First-principles data

When Pd as a dilute alloying solute in orthorhombic Hf₃SiC (#63) is calculated with r²SCAN, the Si-site substitutional solution enthalpy of Pd is -0.32 eV, the enthalpy of solution of Pd substituting for Si at the solubility limit is 0.77 eV and the misfit volume of substitutional palladium on the silicon sublattice is 3.7 Å3.